Computed values

## aqueous-phase silicon–nitrogen bond scission by H3PO4 in silicon oxynitride modeled as the Si(OSiH3)(NH2)2-NHSiH3 cluster, associative pathway, 3 additional explicit waters, etchant concentration 1 mol/L
r²SCAN-D4/SMD//B3LYP-D4 results
remark: this method missed its lab check; probably overstates the barrier, as another protonated group would leave first; ωB97M-V's Si-N barriers are far below those from measured etch rates
ΔG‡(25 °C, largest rise from reactants or any earlier minimum): 35.0 kJ mol⁻¹
common logarithm of the transition-state theory (TST) rate per bond per second in 1 molar etchant at 25 °C: 6.7

## aqueous cleavage of the Si-O bond of Si(OH)3-OSO2OH (a cluster model of SiO2 in sulfuric acid) by water (helped by H3PO4), associative pathway, 3 additional explicit waters, etchant concentration 1 mol/L
ωB97M-V/SMD//B3LYP-D4 results
remark: this method missed its lab check
ΔG‡(25 °C, largest rise from reactants or any earlier minimum): 39.1 kJ mol⁻¹
common logarithm of the transition-state theory (TST) rate per bond per second in 1 molar etchant at 25 °C: 5.9